Computed values

| crystal | space group | case | method | remark | surface energy [J m-2] |
|---|---|---|---|---|---|
| cubic RhNi₃(111) surface | Pm3̄m, #221 | 6.2-Å-thick slab | HSE | doubtful: it includes the strain energy of another functional's geometry | 1.18 |